formula  space group  method  remark  result  experiment
InGa2N2As  P3m1  r2SCAN  -  V/N 16.3 Å³/atom  -
I1 O3 Tl1  #160  PBEsol  -  relative permittivity εr (electronic contribution, averaged over directions) 5.132; polarization-averaged long-wavelength refractive index 2.265; birefringence (ne − no) -0.187  I1 O3 Tl1 (phase not stated): refractive index 1.87 (at 532 nm, along c, 298 K)
S1 Sc1 Zr1  #129  PBEsol+SOC  doubtful: the cell may not be fully relaxed  density of states within about 0.2 eV of the Fermi energy 0.705 states/eV per atom  -
YTa2Si2C  P4/mmm  PBEsol  -  calculated energy band gap 0.00 eV  -